| Compound | Symmetry | Case | Theory | Mean Te 3d5/2 core-electron binding energy (CEBE) neglecting final-state effects [eV] | Initial-state ΔEB of Te 3d5/2 (max − min over sites) [eV] |
|---|---|---|---|---|---|
| ZnInAsTe | Pmn21 | element: Te | r2SCAN, initial state alone | 571.48 | 0.00 |